DFT results

gaseous BOCl, name: chlorooxoboron by ωB97M-V//ωB97X-D3(BJ) → contribution of boron 2s atomic orbitals to the molecular orbital holding the excess electron in the relaxed anion 36 %, contribution of boron 2p atomic orbitals to the molecular orbital holding the excess electron in the relaxed anion 21 %, contribution of chlorine 3p atomic orbitals to the molecular orbital holding the excess electron in the relaxed anion 17 %, contribution of oxygen 2p atomic orbitals to the molecular orbital holding the excess electron in the relaxed anion 14 %, proportion of the additional electron's orbital in the relaxed negative ion not described by the free atoms' occupied shells 11 %, excess-electron orbital RMS radius (optimised anion) 1.9 angstrom